{"formula": "BaO6RuSrTi", "sg": "P4mm", "xc": "GGA-PBE", "remark": "doubtful: the cell and its end members may not have kept one structure", "alloy formation enthalpy from the P4/mmm parent compounds Sr2TiRuO6 and Ba2TiRuO6 [meV/atom]": 0.138}